formula, space group, system, functional, result
NbTe₅, "Cmcm, orthorhombic", -, r2SCAN+DMFT at 600 K with a fixed double counting, "DMFT magnetic-ion character of the band-edge states (lesser of the two edge values, 0 if there is no gap or a broad band defines it) 0.00 %"
MnFeAl10, P312, "double counting: fixed, bands: pbesol, kelvin: 600", PBEsol+DMFT at 600 K with a fixed double counting, "DMFT magnetic-ion character of the band-edge states (lesser of the two edge values, 0 if there is no gap or a broad band defines it) 0.00 %"
Zr3NbC4, R-3m, -, r2SCAN+DMFT at 600 K with a fixed double counting, "DMFT magnetic-ion character of the band-edge states (lesser of the two edge values, 0 if there is no gap or a broad band defines it) 0.00 %"
Ba3Sc2Cr2Si2O5, I4/mmm, "double counting: following, bands: r2scan, kelvin: 600", r2SCAN+DMFT at 600 K, "DMFT magnetic-ion character of the band-edge states (lesser of the two edge values, 0 if there is no gap or a broad band defines it) 0.00 %"
K₂Nb₅O₉, "P4/mmm, tetragonal", "double counting: following, bands: r2scan, kelvin: 600", r2SCAN+DMFT at 600 K, "DMFT magnetic-ion character of the band-edge states (lesser of the two edge values, 0 if there is no gap or a broad band defines it) 0.00 %"
Mg₂ScTi₂VN₆, "P3m1, trigonal", "double counting: following, bands: pbesol, kelvin: 600", PBEsol+DMFT at 600 K, "DMFT magnetic-ion character of the band-edge states (lesser of the two edge values, 0 if there is no gap or a broad band defines it) 0.00 %"
Sr₃NiPd₈, "P6̄m2, hexagonal", "double counting: fixed, bands: r2scan, kelvin: 600", r2SCAN+DMFT at 600 K with a fixed double counting, "DMFT magnetic-ion character of the band-edge states (lesser of the two edge values, 0 if there is no gap or a broad band defines it) 0.00 %"
Fe₅Pt₃, "I4/mmm, tetragonal", "double counting: fixed, bands: r2scan, kelvin: 600", r2SCAN+DMFT at 600 K with a fixed double counting, "DMFT magnetic-ion character of the band-edge states (lesser of the two edge values, 0 if there is no gap or a broad band defines it) 0.00 %; mean long-time local moment on iron in dynamical mean-field theory 2.29 μ_B"